First-principles data

HCOOH on the clean TiN(111) surface, Ti-terminated (non-dissociative adsorption, θ = 1.08 nm⁻²) was studied in rev-vdW-DF2 (remark: may include a change of the slab's magnetic state; at best metastable, as a reacted form is lower in r2SCAN+rVV10), where its shortest adsorbate–surface C–Ti distance equals 2.14 Å.